NdFe4As12 skutterudite | PBE | V/N 17 Å³/atom
GaAl5Sb3As3 (Pm), +1% uniaxial strain along [001] | HSE06@PBE | theoretical bandgap energy 1.2 eV